DFT results

According to DFT-LDA, the (100) face of Cu7GaSi2 [I4/mmm] (slab thickness = 5.9 Å) (remark: doubtful: it includes the strain energy of another functional's geometry) has a surface energy of 1.42 J/m². According to DFT-LDA, a two-dimensional crystal of Li2HfCl6 (lithium hafnium chloride) [R-3] (layer count 3) has an ionization potential of 8.51 eV. At the DFT (PBEsol) level, ordered HgSe0.125Te0.875 [P-42m] shows a formation energy of -0.15 eV per atom. At the DFT (PBEsol) level, an iron dopant on a lithium site in ferroelectric lithium tantalate (1 out of 8) shows a substitution energy of 4.17 eV. According to DFT (PBEsol), Nb2Co2Al [C2/m] has a volume of 14.0 Å³ per atom. At the r2SCAN meta-GGA level, an aluminum dopant on a zinc site in Ti4ZnN3 [P6_3/mmc] (x_Al = 25%) shows a lattice constant a of 2.990 Å, a lattice constant c of 23.20 Å, a mean distance from the doped site to its 12 nearest neighbours of 2.906 Å and a change in volume per atom of 0.084 %. At the r2SCAN meta-GGA level, Sn substituting for Al in Ti2AlC MAX phase [P63/mmc] (12.5% Sn) shows a lattice constant a of 3.066 Å, a lattice constant c of 13.72 Å, a mean distance from the doped site to its 12 nearest neighbours of 2.991 Å and a change in volume per atom of 0.815 %. According to DFT-LDA, a two-dimensional crystal of La2PbI2 [R-3m] (layer count 2) has a cleavage energy of 0.12 J/m². At the r2SCAN meta-GGA level, the (110) face of TiTaMoAl [P4mm] (slab thickness = 4.6 Å) shows a density of states within about 0.2 eV of the Fermi level of 1.026 states/eV per atom. According to HSE06 hybrid DFT, the (001) face of RhPt2 [I4_1/amd] (slab thickness = 5.8 Å) has a calculated band gap of 0.00 eV. According to HSE06 hybrid DFT, the (100) face of Ta4W [I4/m] (slab thickness = 3.6 Å) (remark: doubtful: it includes the strain energy of another functional's geometry) has a surface energy of 3.14 J/m². At the HSE06 hybrid DFT level, a neutral aluminum-site vacancy in Ga5Al2As7 [I-4m2] (28-atom cell, μi = μi(pure element)) (remark: doubtful: it includes the strain energy of another functional's geometry) shows a formation energy of 4.64 eV. According to DFT (PBEsol), a chlorine dopant on a sulfur site (site 5 of 5) in HgZn5S5Se [P3m1] (1 out of 20) (remark: doubtful) has a substitution energy of 1.21 eV. According to r2SCAN meta-GGA, Cr2AgSe4 [I4_1/amd] has a density of states within about 0.4 eV of the Fermi level of 0.345 states/eV per atom, a spin polarisation near the Fermi level of 42.19 % and a largest spin moment on one atom of 3.122 μB. At the PET-OMat-S (machine-learned potential) level, a hafnium dopant on a titanium site (site 3 of 3) in Ti5CrN6 [C2/m] (1 out of 15) (remark: not the ground state) shows a substitution energy of 0.03 eV. At the N12-SX level, the (001) face of α-cristobalite silica (slab thickness = 8.8 Å) shows a calculated band gap of 5.58 eV. Experiment gives bulk SiO2 (quartz, P3121) a band gap of 9.0 eV (approximate). According to r2SCAN meta-GGA, Ga substituting for Al in In6AlN7 [R3m] (1 in 4) has a calculated gap between filled and empty levels of 0.119 eV. According to HSE06 hybrid DFT, YInGeS4 [P2_1] has a lattice constant a of 6.510 Å, a lattice constant b of 6.698 Å and a lattice constant c of 8.710 Å. At the r2SCAN meta-GGA level, W3Sn [Pm-3n] shows a calculated band gap of 0.00 eV. At the r2SCAN meta-GGA level, the (101) face of PdCo2Ge2 [P4/mbm] (slab thickness = 8.8 Å) (remark: doubtful) shows a mean distance to the nearest neighbour of 2.378 Å, a distance between the film's outermost nuclei of 8.261 Å and a shortest distance between two atoms of 2.309 Å. According to GAM, the (001) face of CaLaSi2 [Cmcm] (slab thickness = 9.8 Å) (remark: doubtful: it includes the strain energy of another functional's geometry) has a surface energy of 0.94 J/m². At the optPBE-vdW level, a silicon dopant on a copper site in T′-lanthanum cuprate [I4/mmm] (1 out of 5) shows a density of states within about 0.4 eV of the Fermi level of 0.175 states/eV per atom. At the DFT (PBEsol) level, HfTi3Ga2Si4 [Cm] shows a density of states within about 0.4 eV of the Fermi level of 0.507 states/eV per atom and an energy of mixing from Hf2GaSi2 and Ti2GaSi2 in the Immm structure of 10.84 meV/atom. According to DFT (PBEsol), a neutral Cr vacancy in MgCr2Te4 [Fd-3m] (28-atom cell) (remark: doubtful: the moment doesn't fit the electron count, so bands are partly filled on this k-mesh) has a net spin moment of the cell of 18.56 μB and a largest spin moment on one atom of 3.070 μB.